{"compound": "ScZr5", "space_group": "Cm", "system": "at 2 GPa", "method": "SevenNet-0 (machine-learned potential)", "volume [Å³ per atom]": 23.0}
{"compound": "CuO", "space_group": "No. 131", "system": "(110)-plane biaxial strain: +2.25%", "method": "PET-OMAD-S (machine-learned potential)", "energy relative to the unstrained cell [meV/atom]": 3.638, "mean in-plane stress, positive in tension [GPa]": 2.437}
{"compound": "A-La₂O₃", "system": "shear strain of +3% between the [1-100] and [0001] directions", "method": "HSE06", "computed band gap [eV]": 5.25, "experiment": "unstrained La2O3 (P-3m1): band gap = 6.0 eV (approximate)"}
{"compound": "Ba2AgAu4Sb3", "space_group": "P-4m2", "system": "+1.5% uniaxial strain along [110]", "method": "MACE-MPA-0 (machine-learned potential)", "energy relative to the unstrained cell [meV/atom]": 0.483, "uniaxial stress, positive in tension [GPa]": 0.388}